Calculated properties

1. BiNi7Na in P4/nmm, #129: r2SCAN+rVV10 (remark: the magnetic order is undecided) site magnetic moment (max.) 0.88 Bohr magnetons, magnetization 0.40 T, absolute DOS spin polarization at EF 61 %, FM stabilisation energy against the most favourable competing order 0.0 meV per magnetic atom
2. Pa2SrO6 in P-31m, #162: DFT-r2SCAN shear modulus 37 GPa, Young's modulus 96 GPa